ordered Mg₀.₅Zn₀.₅S₀.₂₅Se₀.₅Te₀.₂₅ in Fmm2, 1/1 superlattice by PBE => cell volume per atom 25.8 Å³/atom